Relaxed structures from a DFT study of the etch step (*Ge)2GeBr2 + Br(g) → (*Ge)GeBr3 + *Ge• (Br• breaking the Ge-Ge back bond; once the site has reacted with 1 HBr) on Ge(111), with one H on each top Ge atom

They can include metastable forms and reference structures, such as a clean host or a free molecule. Learned potentials proposed many of the starting structures, and made any amorphous part.

A slab (Br3Ge54H18), relaxed in r2SCAN+rVV10 with the first 27 atoms held:
75
Lattice="11.9997 0 0 -5.9999 10.3921 0 0 0 27.5" pbc="T T F"
H 0 0 6
H 4 0 6
H 8 0 6
H -2 3.464 6
H 2 3.464 6
H 6 3.464 6
H -4 6.928 6
H 0 6.928 6
H 4 6.928 6
Ge 0 0 7.541
Ge 4 0 7.541
Ge 8 0 7.541
Ge -2 3.464 7.541
Ge 2 3.464 7.541
Ge 6 3.464 7.541
Ge -4 6.928 7.541
Ge 0 6.928 7.541
Ge 4 6.928 7.541
Ge 0 2.309 8.358
Ge 4 2.309 8.358
Ge 8 2.309 8.358
Ge -2 5.773 8.358
Ge 2 5.773 8.358
Ge 6 5.773 8.358
Ge -4 9.237 8.358
Ge 0 9.237 8.358
Ge 4 9.237 8.358
Ge -3.964 9.27 10.735
Ge -0.006 2.298 10.791
Ge 7.998 2.31 10.786
Ge 4.018 2.35 10.828
Ge -1.979 5.76 10.759
Ge 2.02 5.759 10.83
Ge 6.008 5.783 10.796
Ge 0.045 9.246 10.826
Ge 4.006 9.227 10.8
Ge -2.001 8.077 11.516
Ge 6.058 8.119 11.52
Ge 9.981 1.147 11.628
Ge 2.012 1.166 11.581
Ge -0.011 4.612 11.621
Ge 8.005 4.624 11.587
Ge 6 1.18 11.688
Ge 2.027 8.051 11.727
Ge 4.021 4.657 11.772
Ge -2.12 8.022 13.895
Ge 6.061 8.12 13.922
Ge 1.969 1.087 13.993
Ge 7.836 4.505 13.983
Ge -0.071 4.584 14.046
Ge 9.967 1.136 14.067
H 4.706 7.391 14.095
Ge 5.967 1.125 14.161
Ge 1.865 8.061 14.219
Ge 3.918 4.53 14.304
Ge 9.879 3.47 14.8
Ge 7.923 6.826 14.755
Ge -0.214 6.907 14.812
Ge -2.081 10.281 14.82
Ge 5.973 10.372 14.807
Ge 1.85 3.331 14.868
Ge 1.978 10.39 14.935
Ge 5.75 3.302 15.366
Ge 3.332 6.577 15.59
H 9.899 3.477 16.34
H -3.991 6.914 16.285
H -0.443 6.97 16.323
H -2.174 10.066 16.332
H -5.95 10.374 16.338
H 1.657 3.159 16.369
H 6.676 3.91 16.428
H 8.017 0.041 16.471
Br 4.956 7.499 17.02
Br 4.421 2.381 17.247
Br 1.965 5.85 17.379

A slab (Br3Ge54H18), relaxed in r2SCAN+rVV10 with the first 27 atoms held:
75
Lattice="11.9997 0 0 -5.9999 10.3921 0 0 0 27.5" pbc="T T F"
H 0 0 6
H 4 0 6
H 8 0 6
H -2 3.464 6
H 2 3.464 6
H 6 3.464 6
H -4 6.928 6
H 0 6.928 6
H 4 6.928 6
Ge 0 0 7.541
Ge 4 0 7.541
Ge 8 0 7.541
Ge -2 3.464 7.541
Ge 2 3.464 7.541
Ge 6 3.464 7.541
Ge -4 6.928 7.541
Ge 0 6.928 7.541
Ge 4 6.928 7.541
Ge 0 2.309 8.358
Ge 4 2.309 8.358
Ge 8 2.309 8.358
Ge -2 5.773 8.358
Ge 2 5.773 8.358
Ge 6 5.773 8.358
Ge -4 9.237 8.358
Ge 0 9.237 8.358
Ge 4 9.237 8.358
Ge -3.946 9.244 10.732
Ge -0.005 2.301 10.788
Ge 4.025 2.341 10.81
Ge 8.009 2.426 10.797
Ge -2.099 5.687 10.788
Ge 6.12 5.705 10.804
Ge 2.001 5.75 10.817
Ge 0.047 9.227 10.81
Ge 4.023 9.224 10.797
Ge -1.993 8.041 11.52
Ge 6.063 8.073 11.486
Ge 2.003 1.152 11.552
Ge 6.028 1.178 11.607
Ge 9.951 1.167 11.592
Ge -0.05 4.627 11.617
Ge 4.027 4.681 11.692
Ge 2.034 8.05 11.714
Ge 7.992 4.618 12.028
Ge -2.078 8.041 13.916
Ge 6.088 8.098 13.88
Ge 1.963 1.069 13.953
Ge 5.981 1.142 14.042
Ge 9.958 1.137 14.025
Ge -0.048 4.589 14.057
H 4.753 7.342 14.083
Ge 3.949 4.521 14.179
Ge 1.9 8.061 14.209
Ge 1.912 3.321 14.804
Ge -0.169 6.914 14.827
Ge -2.034 10.334 14.756
Ge 5.957 10.352 14.763
Ge 7.967 0.01 14.893
Ge -1.92 3.362 15.032
Ge -4.027 7.038 14.968
Ge 5.868 3.346 15.106
Ge 7.98 4.602 15.331
Ge 3.381 6.546 15.532
H 1.876 3.125 16.322
H -0.396 6.982 16.338
H -5.97 10.349 16.295
H -2.063 10.303 16.295
H 7.979 0.091 16.428
H -3.959 7.629 16.386
H -1.461 3.085 16.477
H 5.468 3.049 16.564
Br 5.007 7.407 16.991
Br 2.015 5.791 17.323
Br 8.036 4.669 17.733

A slab (Br3Ge54H18, net moment 1 μB), relaxed in r2SCAN+rVV10 with the first 27 atoms held:
75
Lattice="11.9997 0 0 -5.9999 10.3921 0 0 0 27.5" pbc="T T F"
H 0 0 6
H 4 0 6
H 8 0 6
H -2 3.464 6
H 2 3.464 6
H 6 3.464 6
H -4 6.928 6
H 0 6.928 6
H 4 6.928 6
Ge 0 0 7.541
Ge 4 0 7.541
Ge 8 0 7.541
Ge -2 3.464 7.541
Ge 2 3.464 7.541
Ge 6 3.464 7.541
Ge -4 6.928 7.541
Ge 0 6.928 7.541
Ge 4 6.928 7.541
Ge 0 2.309 8.358
Ge 4 2.309 8.358
Ge 8 2.309 8.358
Ge -2 5.773 8.358
Ge 2 5.773 8.358
Ge 6 5.773 8.358
Ge -4 9.237 8.358
Ge 0 9.237 8.358
Ge 4 9.237 8.358
Ge -0.007 2.303 10.79
Ge 8.008 2.303 10.79
Ge 4.003 2.366 10.824
Ge -1.999 5.75 10.795
Ge 1.996 5.776 10.818
Ge 6.006 5.781 10.816
Ge -3.965 9.238 10.761
Ge -0.001 9.224 10.778
Ge 4.007 9.227 10.792
Ge 5.993 1.144 11.544
Ge 2.014 1.151 11.547
Ge 10.001 1.138 11.619
Ge 0.003 4.604 11.634
Ge 7.997 4.604 11.63
Ge -1.987 8.06 11.591
Ge 2.007 8.079 11.628
Ge 6.045 8.104 11.57
Ge 4 4.698 11.775
Ge 1.992 1.06 13.949
Ge 5.983 1.072 13.944
Ge -2.002 8.029 14.017
Ge 6.064 8.081 13.987
Ge 9.985 1.119 14.061
Ge -0.01 4.577 14.079
Ge 7.989 4.574 14.074
Ge 1.988 8.044 14.066
Ge 3.975 4.495 14.347
H 4.763 7.32 14.311
Ge 8.005 6.889 14.836
Ge -2.006 10.339 14.778
Ge 1.972 10.356 14.815
Ge 5.999 10.358 14.814
Ge 1.913 3.294 14.867
Ge 6.055 3.311 14.865
Ge 9.991 3.422 14.854
Ge -0.006 6.891 14.852
H 0.115 0.02 16.343
H 7.872 0.072 16.343
H -2.003 10.386 16.316
H 1.801 3.063 16.376
H 6.18 3.076 16.372
H 9.994 3.421 16.394
H -0.076 6.938 16.384
H -3.96 6.961 16.368
Ge 3.954 5.953 16.592
Br 3.935 8.278 16.999
Br 5.814 5.393 17.916
Br 2.146 5.343 17.958

A slab (Br3Ge54H18, net moment 1 μB), relaxed in r2SCAN+rVV10 with the first 27 atoms held:
75
Lattice="11.9997 0 0 -5.9999 10.3921 0 0 0 27.5" pbc="T T F"
H 0 0 6
H 4 0 6
H 8 0 6
H -2 3.464 6
H 2 3.464 6
H 6 3.464 6
H -4 6.928 6
H 0 6.928 6
H 4 6.928 6
Ge 0 0 7.541
Ge 4 0 7.541
Ge 8 0 7.541
Ge -2 3.464 7.541
Ge 2 3.464 7.541
Ge 6 3.464 7.541
Ge -4 6.928 7.541
Ge 0 6.928 7.541
Ge 4 6.928 7.541
Ge 0 2.309 8.358
Ge 4 2.309 8.358
Ge 8 2.309 8.358
Ge -2 5.773 8.358
Ge 2 5.773 8.358
Ge 6 5.773 8.358
Ge -4 9.237 8.358
Ge 0 9.237 8.358
Ge 4 9.237 8.358
Ge -0.008 2.31 10.792
Ge 8.005 2.297 10.787
Ge 4.015 2.363 10.836
Ge -1.993 5.756 10.786
Ge 2.001 5.773 10.823
Ge 6.004 5.79 10.811
Ge -0.002 9.219 10.782
Ge 3.995 9.226 10.793
Ge -3.986 9.26 10.755
Ge 6.003 1.13 11.574
Ge 10 1.138 11.613
Ge 2.014 1.168 11.564
Ge 0.004 4.608 11.64
Ge 8.004 4.608 11.589
Ge -2.017 8.074 11.553
Ge 6.034 8.113 11.567
Ge 2.003 8.071 11.654
Ge 4.01 4.698 11.783
Ge 6.013 1.021 13.987
Ge 1.996 1.09 13.975
Ge 8 4.572 14.014
Ge -2.083 8.041 13.962
Ge 6.007 8.088 13.983
Ge 9.99 1.12 14.053
Ge -0.015 4.59 14.09
Ge 1.967 8 14.103
H 4.656 7.396 14.28
Ge 4.016 4.464 14.363
Ge 6.113 3.286 14.841
Ge 9.984 3.425 14.841
Ge -0.106 6.918 14.815
Ge 7.946 6.873 14.808
Ge -2.018 10.328 14.786
Ge 6.004 10.369 14.807
Ge 1.921 3.326 14.902
Ge 2.027 10.308 14.855
H 0.088 0.038 16.339
H 6.33 3.148 16.347
H 7.994 6.903 16.343
H -0.332 7.026 16.324
H -2.02 10.33 16.325
H 7.973 0.002 16.39
H 1.829 3.139 16.423
H 9.955 3.432 16.38
Ge 3.943 5.777 16.664
Br 4.801 7.889 17.231
Br 1.809 5.917 17.611
Br 4.954 4.402 18.275

A slab (Br3Ge54H18, net moment 1 μB), relaxed in r2SCAN+rVV10 with the first 27 atoms held:
75
Lattice="11.9997 0 0 -5.9999 10.3921 0 0 0 27.5" pbc="T T F"
H 0 0 6
H 4 0 6
H 8 0 6
H -2 3.464 6
H 2 3.464 6
H 6 3.464 6
H -4 6.928 6
H 0 6.928 6
H 4 6.928 6
Ge 0 0 7.541
Ge 4 0 7.541
Ge 8 0 7.541
Ge -2 3.464 7.541
Ge 2 3.464 7.541
Ge 6 3.464 7.541
Ge -4 6.928 7.541
Ge 0 6.928 7.541
Ge 4 6.928 7.541
Ge 0 2.309 8.358
Ge 4 2.309 8.358
Ge 8 2.309 8.358
Ge -2 5.773 8.358
Ge 2 5.773 8.358
Ge 6 5.773 8.358
Ge -4 9.237 8.358
Ge 0 9.237 8.358
Ge 4 9.237 8.358
Ge -0.006 2.296 10.789
Ge 8.009 2.299 10.791
Ge 4.005 2.355 10.844
Ge -2.001 5.764 10.775
Ge 1.998 5.779 10.812
Ge 6.001 5.782 10.815
Ge -3.994 9.248 10.768
Ge 0.015 9.245 10.774
Ge 4.004 9.218 10.797
Ge -1.987 8.088 11.518
Ge 6.006 1.15 11.601
Ge 10.002 1.13 11.616
Ge 2.007 1.154 11.595
Ge -0.005 4.605 11.584
Ge 8.004 4.608 11.594
Ge 2.003 8.076 11.643
Ge 6.027 8.093 11.614
Ge 3.999 4.694 11.773
Ge -1.992 8.067 13.911
Ge 1.981 1.062 14.02
Ge 6.029 1.06 14.027
Ge -0.036 4.58 14.006
Ge 8.014 4.583 14.022
Ge 6.069 8.05 14.05
Ge 9.995 1.097 14.056
Ge 1.994 7.989 14.088
Ge 3.978 4.438 14.344
H 4.782 7.298 14.464
Ge 9.992 3.41 14.82
Ge -3.916 6.893 14.779
Ge -0.063 6.885 14.783
Ge -1.994 10.332 14.797
Ge 1.862 3.327 14.865
Ge 6.107 3.335 14.877
Ge 2.024 10.295 14.856
Ge 5.989 10.332 14.852
H -3.682 6.946 16.29
H -0.284 6.894 16.298
H -1.998 10.279 16.335
H 1.667 3.26 16.384
H 6.285 3.273 16.4
H 10.006 3.443 16.359
H -5.975 10.367 16.388
H 1.996 10.371 16.391
Ge 3.993 5.59 16.683
Br 5.856 6.709 17.528
Br 2.284 6.936 17.534
Br 3.912 3.705 18.093

A slab (Br3Ge54H18, net moment 1 μB), relaxed in r2SCAN+rVV10 with the first 27 atoms held:
75
Lattice="11.9997 0 0 -5.9999 10.3921 0 0 0 27.5" pbc="T T F"
H 0 0 6
H 4 0 6
H 8 0 6
H -2 3.464 6
H 2 3.464 6
H 6 3.464 6
H -4 6.928 6
H 0 6.928 6
H 4 6.928 6
Ge 0 0 7.541
Ge 4 0 7.541
Ge 8 0 7.541
Ge -2 3.464 7.541
Ge 2 3.464 7.541
Ge 6 3.464 7.541
Ge -4 6.928 7.541
Ge 0 6.928 7.541
Ge 4 6.928 7.541
Ge 0 2.309 8.358
Ge 4 2.309 8.358
Ge 8 2.309 8.358
Ge -2 5.773 8.358
Ge 2 5.773 8.358
Ge 6 5.773 8.358
Ge -4 9.237 8.358
Ge 0 9.237 8.358
Ge 4 9.237 8.358
Ge -0.019 2.317 10.795
Ge 3.99 2.311 10.776
Ge 8 2.314 10.79
Ge -2.007 5.766 10.79
Ge 2.002 5.76 10.817
Ge 5.999 5.779 10.793
Ge 0.049 9.206 10.824
Ge 4.01 9.233 10.817
Ge -3.985 9.263 10.762
Ge 5.989 1.147 11.542
Ge -1.999 8.09 11.546
Ge 1.99 1.172 11.589
Ge 9.989 1.152 11.63
Ge -0.009 4.621 11.632
Ge 4.005 4.618 11.629
Ge 7.991 4.62 11.62
Ge 6.04 8.102 11.573
Ge 2.07 8.033 11.769
Ge 5.924 1.168 13.942
Ge -2.087 8.114 13.949
Ge 1.96 1.174 14.014
Ge 6.039 8.13 13.99
Ge 9.962 1.153 14.075
Ge -0.038 4.621 14.077
Ge 3.969 4.619 14.066
Ge 7.968 4.611 14.062
H 4.729 7.392 14.327
Ge 1.88 8.107 14.343
Ge 3.955 0.01 14.778
Ge 11.98 0.016 14.837
Ge 5.962 3.443 14.813
Ge 7.975 6.931 14.815
Ge 7.9 0.109 14.863
Ge 1.971 3.471 14.852
Ge 9.966 3.461 14.855
Ge -0.193 6.927 14.863
H 6.006 3.294 16.342
H -3.919 7.002 16.344
H -2.001 10.38 16.317
H 0.067 0.01 16.369
H 7.757 0.332 16.371
H 1.979 3.383 16.384
H 9.969 3.462 16.395
H -0.451 6.939 16.371
Ge 3.148 7.346 16.561
Br 5.139 6.156 16.993
Br 1.706 6.11 17.937
Br 3.609 9.24 17.871

A slab (Br3Ge54H18, net moment 1 μB), relaxed in r2SCAN+rVV10 with the first 27 atoms held:
75
Lattice="11.9997 0 0 -5.9999 10.3921 0 0 0 27.5" pbc="T T F"
H 0 0 6
H 4 0 6
H 8 0 6
H -2 3.464 6
H 2 3.464 6
H 6 3.464 6
H -4 6.928 6
H 0 6.928 6
H 4 6.928 6
Ge 0 0 7.541
Ge 4 0 7.541
Ge 8 0 7.541
Ge -2 3.464 7.541
Ge 2 3.464 7.541
Ge 6 3.464 7.541
Ge -4 6.928 7.541
Ge 0 6.928 7.541
Ge 4 6.928 7.541
Ge 0 2.309 8.358
Ge 4 2.309 8.358
Ge 8 2.309 8.358
Ge -2 5.773 8.358
Ge 2 5.773 8.358
Ge 6 5.773 8.358
Ge -4 9.237 8.358
Ge 0 9.237 8.358
Ge 4 9.237 8.358
Ge -0.008 2.304 10.79
Ge 8.008 2.303 10.79
Ge 4.003 2.366 10.824
Ge -1.999 5.75 10.795
Ge 1.996 5.776 10.818
Ge 6.005 5.782 10.816
Ge -3.965 9.238 10.761
Ge -0.002 9.224 10.777
Ge 4.007 9.228 10.792
Ge 5.993 1.144 11.544
Ge 2.013 1.151 11.547
Ge 10.001 1.139 11.619
Ge 0.003 4.604 11.634
Ge 7.997 4.604 11.63
Ge -1.987 8.06 11.591
Ge 2.007 8.079 11.627
Ge 6.044 8.104 11.57
Ge 3.999 4.698 11.775
Ge 1.991 1.06 13.949
Ge 5.982 1.073 13.944
Ge -2.002 8.029 14.017
Ge 6.063 8.081 13.987
Ge 9.984 1.119 14.061
Ge -0.01 4.578 14.079
Ge 7.989 4.575 14.075
Ge 1.988 8.045 14.065
Ge 3.973 4.495 14.347
H 4.763 7.319 14.312
Ge 8.005 6.89 14.836
Ge -2.007 10.339 14.778
Ge 1.971 10.357 14.814
Ge 5.998 10.358 14.814
Ge 1.912 3.294 14.867
Ge 6.054 3.312 14.865
Ge 9.99 3.422 14.854
Ge -0.006 6.892 14.852
H 0.114 0.02 16.344
H 7.87 0.073 16.343
H -2.003 10.387 16.316
H 1.8 3.064 16.375
H 6.178 3.076 16.372
H 9.993 3.422 16.394
H -0.075 6.938 16.384
H -3.96 6.962 16.368
Ge 3.953 5.954 16.591
Br 3.93 8.278 16.999
Br 5.816 5.398 17.913
Br 2.148 5.34 17.96

A slab (Br3Ge54H18), relaxed in r2SCAN+rVV10 with the first 27 atoms held:
75
Lattice="11.9997 0 0 -5.9999 10.3921 0 0 0 27.5" pbc="T T F"
H 0 0 6
H 4 0 6
H 8 0 6
H -2 3.464 6
H 2 3.464 6
H 6 3.464 6
H -4 6.928 6
H 0 6.928 6
H 4 6.928 6
Ge 0 0 7.541
Ge 4 0 7.541
Ge 8 0 7.541
Ge -2 3.464 7.541
Ge 2 3.464 7.541
Ge 6 3.464 7.541
Ge -4 6.928 7.541
Ge 0 6.928 7.541
Ge 4 6.928 7.541
Ge 0 2.309 8.358
Ge 4 2.309 8.358
Ge 8 2.309 8.358
Ge -2 5.773 8.358
Ge 2 5.773 8.358
Ge 6 5.773 8.358
Ge -4 9.237 8.358
Ge 0 9.237 8.358
Ge 4 9.237 8.358
Ge -0.021 2.317 10.796
Ge 3.986 2.309 10.777
Ge 8.001 2.312 10.79
Ge -2.005 5.761 10.789
Ge 2.012 5.756 10.818
Ge 5.988 5.763 10.788
Ge 0.061 9.206 10.822
Ge 4.016 9.225 10.815
Ge -3.978 9.257 10.761
Ge 5.981 1.152 11.55
Ge -1.989 8.091 11.545
Ge 9.988 1.145 11.628
Ge 1.982 1.166 11.598
Ge -0.006 4.624 11.637
Ge 7.987 4.62 11.625
Ge 6.045 8.088 11.573
Ge 3.997 4.612 11.67
Ge 2.076 8.032 11.776
Ge 5.907 1.202 13.949
Ge -2.048 8.112 13.945
Ge 1.946 1.152 14.022
Ge 6.031 8.056 13.988
Ge 9.955 1.138 14.071
Ge -0.03 4.609 14.082
Ge 7.973 4.596 14.067
Ge 3.957 4.761 14.105
H 4.788 7.124 14.256
Ge 1.909 8.111 14.351
Ge 3.952 0.012 14.782
Ge 1.99 3.477 14.847
Ge 5.916 3.497 14.813
Ge -3.988 6.926 14.803
Ge 5.948 10.355 14.84
Ge 7.876 0.123 14.859
Ge 9.971 3.446 14.855
Ge -0.162 6.919 14.872
H 5.985 3.339 16.341
H -3.879 7 16.332
H -2.007 10.373 16.32
H 7.751 0.348 16.367
H 1.966 3.365 16.378
H 9.972 3.443 16.395
H -0.433 6.942 16.378
H 6.02 10.349 16.373
Ge 3.191 7.39 16.591
Br 5.238 6.317 17.072
Br 1.773 6.037 17.883
Br 3.487 9.275 17.968
